{"compound": "β-Si3N4(10-10) with 4.5 NH2/nm² and 4.5 NH/nm²", "system": "band of the rock of CH3 bonded to N (the 2nd highest in wavenumber of 3 such; 3 modes per cell) at the reacting site after the step N-H* + Hf(NMe2)4 → N-Hf(NMe2)3* + HNMe2, 1.3 nm² cell", "method": "rev-vdW-DF2", "remark": "such values missed their lab check in r2SCAN+rVV10; the product may have lower forms", "intensity-weighted band center in the harmonic approximation [1/cm]": 1114}
{"compound": "Si(100)-(2×1):H with one H bonded to each Si of every dimer", "system": "band of the scissor of CH2 bonded to C and N (mixed with the antisymmetric deformation of CH3 bonded to C; one mode per cell) at the reacting site after the step Si-H* + Hf(NEtMe)4 → Si-NEtMe* + HfH(NEtMe)3, 1.2 nm² cell", "method": "rev-vdW-DF2", "remark": "not checked against measurements; the product may have lower forms", "integrated IR absorption intensity per cell, polarised along the surface normal [km/mol]": 0.3}
{"compound": "hydroxylated anatase TiO2(001) surface (4.7 terminal OH/nm²)", "system": "F atom (bonded to Mo; F-Mo 1.84 Å; one of 2 alike) of intact adsorbed MoF6, coverage 0.78 per nm²", "method": "PBEsol ΔSCF on r²SCAN+rVV10 geometries", "remark": "not checked against measurements; the real surface's full reconstruction is left out; at best metastable, as a reacted form is lower; less sure, as electrons probably drifted into a level that the hole pulls down", "F 1s binding energy minus that of F bonded to Mo in gaseous MoF6 [eV]": -2.69}
{"compound": "amorphous Sc2O3", "system": "one Ar atom, at one cell's bottleneck, in a ring of 4 Sc and 4 O atoms, centred 1.98 Å from the nearest atom of the undisturbed glass, closest contact Ar to O 2.38 Å", "method": "r²SCAN+rVV10", "remark": "not checked against measurements; a learned potential made the glass; bonds of the glass change; a lower path may be missing", "energy barrier for permeation from the gas phase to the highest saddle point on the most favourable path through the glass [eV]": 5.23, "activation energy for diffusion, from the most stable site to the top of the easiest path through the glass [eV]": 3.29, "zero-point energy correction to the permeation barrier [eV]": 0.04}